sapphire (aluminum(III) oxide), carbon–zinc defect pair (C_Al–Zn_Al), charge +1, spin 1/2, about C1 symmetry, nucleus: O with 4 Al at 1.84 to 1.98 Å, 2.63 Å from the atom with the most spin
functional: PBEsol on HSE06 geometries
isotropic ¹⁷O hyperfine coupling a: 0.40 MHz
axial ¹⁷O hyperfine coupling b (A∥ = a + 2b): -2.86 MHz
quadrupole coupling eQVzz/h of ¹⁷O: 2.01 MHz
net spin on the atom (in its Voronoi cell): 0.015 electrons

monoclinic ZrO2 (P21/c), Cl on O's site next to a vacancy of O, charge +2, spin 1/2, on the O site with 3 Zr at a mean 2.09 Å and the O site with 3 Zr at a mean 2.09 Å, about C1 symmetry, nucleus: O with 4 Zr at 2.09 to 2.27 Å, 2.09 Å from the atom with the most spin
functional: PBEsol on HSE06 geometries
isotropic ¹⁷O hyperfine coupling a: -5.80 MHz
axial ¹⁷O hyperfine coupling b (A∥ = a + 2b): -1.57 MHz
quadrupole coupling eQVzz/h of ¹⁷O: -0.74 MHz
net spin on the atom (in its Voronoi cell): 0.011 electrons

HfO2 (Pca21), C on O's site next to Zr on Hf's site, charge +1, spin 1/2, on the O site with 4 Hf at a mean 2.18 Å, about C1 symmetry, nucleus: O with 3 Hf at 2.04 to 2.15 Å, 2.72 Å from the atom with the most spin
functional: r2SCAN on HSE06 geometries
remark: the electron may be partly the host's own; in a test radical the isotropic part was over 25% off the all-electron value
isotropic ¹⁷O hyperfine coupling a: -12.6 MHz
axial ¹⁷O hyperfine coupling b (A∥ = a + 2b): -5.78 MHz

low quartz (silicon(IV) oxide), sulfur–vacancy defect pair (S_O–V_Si), charge +1, spin 1/2, about C1 symmetry, nucleus: O with 1 S at 1.59 Å and 1 Si at 1.66 Å, 1.59 Å from the atom with the most spin
functional: hybrid DFT (HSE06)
remark: this charge is never the stable one
isotropic ¹⁷O hyperfine coupling a: -2.11 MHz
axial ¹⁷O hyperfine coupling b (A∥ = a + 2b): -10.9 MHz
quadrupole coupling eQVzz/h of ¹⁷O: -8.95 MHz
field-gradient asymmetry η: 0.44
net spin on the atom (in its Voronoi cell): 0.057 electrons
net s spin on the atom (in its PAW sphere): 0.001 electrons

bixbyite yttrium sesquioxide, oxygen–oxygen defect pair (O_i–O_i), charge +1, spin 1/2, about C1 symmetry, nucleus: O with 1 O at 1.32 Å and 2 Y at 2.30 to 2.32 Å, part of the defect and with the most spin
functional: DD-PBE0 on HSE06 geometries
isotropic ¹⁷O hyperfine coupling a: -49.0 MHz
axial ¹⁷O hyperfine coupling b (A∥ = a + 2b): -97.5 MHz
quadrupole coupling eQVzz/h of ¹⁷O: 15.2 MHz
net spin on the atom (in its Voronoi cell): 0.551 electrons

ordered Hf0.5Zr0.5O2 (Pc, No. 7), substitutional manganese on the hafnium site, polar orthorhombic phase, Hf and Zr in alternate (001) planes, charge +1, spin 2, about C1 symmetry, nucleus: O with 1 Mn at 1.88 Å, 1 Hf at 2.14 Å and 2 Zr at 2.15 to 2.33 Å, 1.88 Å from the atom with the most spin
functional: DD-PBE0 on HSE06 geometries
remark: a state with opposed spins is lower; the ground state is unsure
isotropic ¹⁷O hyperfine coupling a: 1.11 MHz
axial ¹⁷O hyperfine coupling b (A∥ = a + 2b): 2.79 MHz
quadrupole coupling eQVzz/h of ¹⁷O: -3.73 MHz
net spin on the atom (in its Voronoi cell): -0.025 electrons